Calculated properties

compound & symmetry & case & method & result & experiment \\
\hline
AgSe & F$\bar{4}$3m & neutral Se vacancy, 32-atom cell & DFT-PBE & density of electronic states g(E) within roughly 0.4 eV on either side of the Fermi level 0.806 states/eV per atom & - \\
L12 Fe$_{3}$Ge & - & - & DFT (LDA) & magnetization M 1.68 μ_B/atom & saturation moment per atom = 1.65 μB (cubic L1_2 (ε1), 0 K) \\